| Crystal | Space group | Case | Theory | Remark | Result |
|---|---|---|---|---|---|
| Ni3Al4 | No. 12 | constrained to the Ni3Sn4 lattice | DFT-PBEsol | - | mean distance to the nearest neighbour 2.480 Å; mean distance from the Al site to its first shell of neighbours 2.604 Å |
| BaAs2 | No. 191 | constrained to the BaSi2 lattice | DFT-r2SCAN | - | mean distance to the nearest neighbour 2.747 Å; mean distance from the As site to its 3 nearest neighbours 2.375 Å |
| rhombohedral RbGeI3 | R3m | +1.5% biaxial strain in the (10-10) plane | DFT-PBEsol | doubtful: the k-mesh, or the interpolation on it, may be too coarse | mean distance to the nearest neighbour 3.062 Å; shortest distance from I to its first shell of neighbours 2.816 Å; longest distance from I to its first shell of neighbours 3.049 Å |
| KNbO3 | No. 221 | constrained to the RbNbO3 lattice | DFT-PBE | - | mean distance to the nearest neighbour 2.203 Å; mean distance from the K site to its 12 nearest neighbours 2.877 Å |